optB88-vdW//rev-vdW-DF2 gives NH2 adsorbed on Pt(111) (remark: the same calculation in rev-vdW-DF2 missed its lab check) a formation energy relative to NH₃(g) and H₂(g) of -0.14 eV.

r2SCAN+rVV10//rev-vdW-DF2 gives cyclic CH₂CHCHCHCHCH adsorbed on Al-terminated RuAl(100) (remark: the same calculation in rev-vdW-DF2 missed its lab check) a formation energy relative to CH₄(g) and H₂(g) of 6.19 eV.

optB88-vdW//rev-vdW-DF2 gives CH₃C(C)C(CH₂)CH₃ adsorbate on Ru/Si-terminated RuSi(110) in the CsCl structure (remark: the same calculation in rev-vdW-DF2 missed its lab check) a formation energy relative to CH₄(g) and H₂(g) of 5.32 eV.

rev-vdW-DF2 predicts that CH₃N(C)CH₂C(CH)O adsorbed on the Ni(111) surface (remark: this method missed its lab check) has a formation energy with CH₄(g), NH₃(g), H₂O(g) and H₂(g) as reference species of 5.49 eV.

optB88-vdW//rev-vdW-DF2 gives BO on the Al/Rh-terminated (110) surface of RhAl (remark: the same calculation in rev-vdW-DF2 missed its lab check) a ΔEf (vs. BH₃(g), H₂O(g), H₂(g)) of -2.10 eV.

RPBE//rev-vdW-DF2 gives CH₂C(O)CHNCH₂O adsorbed on the Cu(111) surface (remark: the same calculation in rev-vdW-DF2 missed its lab check) a formation energy with CH₄(g), H₂O(g), NH₃(g) and H₂(g) as reference species of 8.22 eV.

optB88-vdW//rev-vdW-DF2 gives Mo((CH3)3CN)2(CH3NCH2)(N(CH3)2) adsorbed on Mo(110) precovered with 4.6 CN per nm² (1.75 nm² cell) (remark: the same calculation in rev-vdW-DF2 missed its lab check on clean surfaces; the layer rearranges into a higher form than its reference, and a lower one may exist) a formation energy relative to Mo(s), CH₄(g), NH₃(g) and H₂(g) of 7.75 eV and a coverage-induced change in adsorption energy from the clean surface (positive if weaker) of 2.50 eV.

HISS predicts that incorporated water (one molecule, as H2O or two hydroxyls) in amorphous In-Ga-Zn-O with [In]:[Ga]:[Zn] = 1:2:1 (at a site beside a void where it rests at charge 0 as two hydroxyls, with O bonded to Ga at 2.06 Å, In at 2.19 Å, In at 2.39 Å, and O bonded to Ga at 1.90 Å, Zn at 2.20 Å, Zn at 2.32 Å, Fermi level at the conduction band minimum, against water vapour) (remark: a learned potential made the glass; not checked against measurements, and a related check on crystals missed; without dispersion; one site in one model; includes a lasting rearrangement of the glass) has an energy required to form the defect in charge state 0 of -0.99 eV.

rev-vdW-DF2 predicts that NH on the silicon-terminated PtSi(011) surface, Miller index referred to axes b < a < c (remark: this method missed its lab check; the surface itself rearranges) has a formation energy relative to NH₃(g) and H₂(g) of 0.24 eV.

optB88-vdW//rev-vdW-DF2 gives CH₃C on CH₃C-precovered Rh(111) (precoverage 6.0 nm⁻²) (1.01 nm² cell) (remark: the same calculation in rev-vdW-DF2 missed its lab check on clean surfaces) a formation energy relative to CH₄(g) and H₂(g) of 1.24 eV and a coverage-induced change in adsorption energy from the clean surface (positive if weaker) of 0.35 eV.

r2SCAN meta-GGA gives N occupying the oxygen site in amorphous 5:1:6 In-Ga-Zn oxide (at an O site originally bonded to Zn at 1.94 Å, Zn at 1.97 Å, Zn at 2.03 Å, In at 2.10 Å, Fermi level at the conduction band minimum, against ½N2 and ½O2) (remark: a learned potential made the glass; not checked against measurements, and a related check on crystals missed; one site in one model; in a larger cell the conduction band may take its electrons) an energy required to form the defect in charge state -1 of 4.77 eV.

r2SCAN+rVV10//rev-vdW-DF2 predicts that AlHCl adsorbed on Al-terminated Al3Ta(110) (remark: the same calculation in rev-vdW-DF2 missed its lab check) has a formation energy relative to Al(s) and HCl(g) of -1.77 eV.